crystal & space group & case & method & remark & result & measured \\
\hline
Mg₆SSe₂Te₃ & No. 6 & +1.2% equibiaxial strain in (100) & DFT-r2SCAN & - & longest S bond length in the first coordination shell 2.545 Å; strain perpendicular to the (100) plane -1.196 % & - \\
Cu₃Sn & No. 194 & +1.5% equibiaxial strain in (112̄0) & DFT-HSE06 & - & theoretical bandgap energy 0.0 eV & unstrained Cu3Sn (phase not stated): band gap 0 eV (a metal, no gap) \\
CaRuGa₂ & No. 123 & - & DFT (LDA) & - & near-Fermi-level density of states (DOS, window half-width ≈ 0.2 eV) 0.333 states/eV per atom; avg. Fermi velocity v_F 5.026 10⁵ m/s & - \\
RbCaSbI6 & P312 & - & r2SCAN+D4 & doubtful & hole effective mass m_h* harmonically averaged over directions 4.572 m₀ & - \\